Simulation summary

formula & space group & system & functional & remark & result \\
\hline
Ni3Si (trinickel silicide) & Pm-3m & Rh diffusing interstitially & RPBE on r2SCAN geometries & not checked against measurements & migration barrier (within the (010) plane) 1.09 eV; migration barrier (in all three dimensions) 1.28 eV; solution energy at the highest saddle (against bulk Rh) 4.28 eV \\
Ga on Si's site near the interface of amorphous SiO2 on amorphous InGaZnO4 & - & 0.3 Å into the amorphous SiO2 from interface 2, at a site bonded to 4 O & TASK & one site in one model; one charge is only metastable; the same calculation in HSE06 missed its lab check & transition level above valence band of amorphous InGaZnO4 (0/-1) -0.13 eV \\
cubic Y2O3 & Ia-3 & Bi on Y's site, on the Y site with 6 O neighbours at a mean 2.28 Å, net spin 0 μB at charge 0 and 1 μB at charge -1 & r2SCAN meta-GGA & one charge is never the lowest (negative U); such barriers missed their lab check, and real ones can be far lower & classical capture barrier from the configuration-coordinate curves (electron capture at charge 0) 0.05 eV; Marcus capture barrier (electron capture at charge 0) 0.05 eV \\
amorphous In-Ga-Zn-O (In:Ga:Zn = 1:4:1) & - & In atom (bonded to 5 O; 3.70 Å from the defect) at an O vacancy holding one H (charge -1; as H on metal; the missing O was bonded to 1 In and 2 Ga; nearest metals In at 1.7 Å, Ga at 1.9 Å, Ga at 1.9 Å, Ga at 3.2 Å and Ga at 3.6 Å) & HSE06 on r2SCAN geometries & such values missed their lab check, which had only other elements; a learned potential made the glass; metals trap two of the electrons, and in HSE06 such forms are almost never as stable as charge +1 & quadrupole coupling C_Q of ¹¹⁵In -265 MHz \\
bare tetragonal SrTiO3(001), SrO-ended & - & ordered monolayer of the amine C4H11N (R-NH2 → RNH2*, R = butyl), 4.95 molecules per nm², 3 per cell & rev-vdW-DF2 & this kind of calculation missed its lab check & monolayer thickness (from the uncoated surface's top atom to the molecules', not counting H) 6.5 Å \\
fcc Cu with Ti at its Σ7 (111) twist grain boundary & - & substituted for Cu, areal solute concentration 2.58 atoms/nm² & PBEsol + Landauer transport & the same calculation in r2SCAN missed its lab check on pure metals' clean boundaries; the solute changed the boundary's structure; may not be converged & specific resistance added to the clean boundary's 0.333 fΩ m²; specific resistance 0.439 fΩ m²; mean electron reflection probability 32.8 %; Landauer conductance per area 0.7481 ×10¹⁵ S/m² \\
MoSi2(10-11) surface reaction SiF2I2* → SiF2I* + I* (hexagonal crystal structure, Si-terminated slab) & - & - & harmonic transition-state theory on r2SCAN+rVV10//rev-vdW-DF2 & the same calculation in rev-vdW-DF2 missed its lab check on barriers & log10 of the forward rate constant in s⁻¹ (200 °C) 8.1; log10 of the forward rate constant in s⁻¹ (300 °C) 8.9; log10 of the forward rate constant in s⁻¹ (400 °C) 9.4; log10 of the reaction probability per collision from the gas (300 °C) -3.7 \\
bare monoclinic-phase HfO2 (001) substrate & - & surface Hf atom (bonded to 6 O, and to F of the adsorbate; 1.2 Å below the adsorbate-free surface's top heavy atom) beside reacted NF3 (split into N (on O) and 3 × F (on Hf)), adsorbed at an areal density of 0.95/nm² & r2SCAN+rVV10 & the surface is metastable, as it has a lower form; other products may be lower & shortest bond length Hf-O 1.93 Å; longest bond length Hf-O 2.48 Å; bond length Hf-F (to the adsorbate) 2.16 Å \\